Relaxed structures from a DFT study of the etch step (*O)3SiCl + H2O(g) → (*O)2SiCl(OH) + *OH (H2O breaking the Si-O back bond) on α-cristobalite SiO2(101) with 4.9 Cl per nm²

They can include metastable forms, forms that only their symmetry keeps from distorting, and reference structures, such as a clean host or a free molecule. Many lattices were held, and may come from another functional. Learned potentials proposed many of the starting structures, and made any amorphous part.

A slab (8 Cl, 10 H, 57 O and 32 Si atoms), relaxed in r2SCAN+rVV10 with the first 40 atoms held:
107
Lattice="12.8567 0 0 -2.0524 12.6918 0 0 0 25" pbc="T T F"
H 7.08 2.814 6
H 3.353 5.987 6
H -0.375 9.16 6
H 8.755 12.333 6
H 1.73 0.184 6.474
H 10.859 3.357 6.474
H 7.132 6.53 6.474
H 3.405 9.703 6.474
O 5.86 1.102 7.332
O 2.133 4.275 7.332
O 11.262 7.448 7.332
O 7.535 10.621 7.332
Si 6.589 2.542 7.355
Si 2.862 5.715 7.355
Si -0.866 8.888 7.355
Si 8.264 12.061 7.355
Si 2.254 0.294 7.843
O 9.266 0.518 7.774
Si 11.383 3.467 7.843
O 5.539 3.691 7.774
Si 7.656 6.64 7.843
O 1.812 6.864 7.774
Si 3.929 9.813 7.843
O 10.942 10.037 7.774
O 0 2.816 7.898
O 9.129 5.989 7.898
O 5.402 9.162 7.898
O 1.675 12.335 7.898
Si 5.232 0.017 8.345
O 2.383 1.84 8.29
Si 1.505 3.19 8.345
O 11.512 5.013 8.29
Si 10.634 6.363 8.345
O 7.785 8.186 8.29
Si 6.907 9.536 8.345
O 4.058 11.358 8.29
O 7.806 2.577 8.414
O 4.078 5.75 8.414
O 0.351 8.923 8.414
O 9.48 12.096 8.414
Si 5.379 4.893 8.846
Si 1.651 8.067 8.838
Si 10.781 11.24 8.843
Si 9.1 1.715 8.85
O 10.408 2.669 8.867
O 6.683 5.846 8.868
O 2.954 9.02 8.869
O -0.772 12.196 8.868
O 5.26 0.646 9.835
O 1.516 3.812 9.838
O 10.667 6.998 9.834
O 6.954 10.177 9.822
O 8.874 1.122 10.334
O 5.185 4.301 10.336
O 1.441 7.462 10.317
O 10.61 10.639 10.33
Si 4.749 0.466 11.349
Si 0.963 3.576 11.334
Si 10.143 6.759 11.342
O 5.868 8.296 11.283
Si 6.412 9.831 11.3
O 0.192 2.159 11.386
O 9.386 5.329 11.368
O 2.064 11.684 11.511
O 5.198 10.83 11.639
O 3.588 1.555 11.668
O -0.058 4.758 11.737
O 10.96 0.596 11.85
Si 9.5 1.29 11.811
Si 5.8 4.408 11.828
O 3.593 6.982 11.772
Si 2.111 7.626 11.775
O 9.113 7.927 11.76
Si -1.627 10.839 11.809
O 7.286 3.773 11.869
O -0.131 10.223 11.877
O 9.696 2.857 12.18
O 2.253 9.182 12.183
O -1.512 12.401 12.202
Si 12.445 1.002 12.334
Si 8.786 4.178 12.325
O 5.926 5.934 12.33
Si 5.092 7.305 12.283
O 5.948 0.766 12.379
O 2.195 3.637 12.379
O 11.385 6.825 12.377
O 7.632 9.981 12.36
Si 1.377 10.515 12.367
H 4.931 10.839 12.578
Si 3.467 2.73 12.777
O 4.808 3.617 12.819
Si -0.181 5.96 12.814
O 1.152 6.868 12.825
Si 8.934 9.144 12.813
O 10.255 10.074 12.836
O 8.538 0.578 12.889
Si 7.06 0.503 13.512
Cl 4.999 8.124 14.139
O 4.834 11.699 14.142
Cl 8.803 4.839 14.234
Cl 12.393 1.618 14.259
Cl 1.384 11.022 14.341
Cl 3.185 1.963 14.623
Cl -0.42 5.257 14.687
Cl 8.683 8.452 14.691
H 4.077 11.537 14.716
Cl 6.861 1.879 14.979
